Computed values

At the PBEsol level, FrGaP in Immm shows a lowest optical phonon frequency at Γ (imaginary shown as negative) of 32.99 cm^-1.
At the MACE-MPA-0 (machine-learned potential) level, MoCoGa in F-43m shows a lowest optical phonon frequency at Γ (imaginary shown as negative) of 181.6 cm^-1.